First-principles data

Calculations on CsMgF3 (Pm-3m) (-1.5% uniaxial strain along [111]) with GGA-PBE yield a computed band gap of 6.58 eV.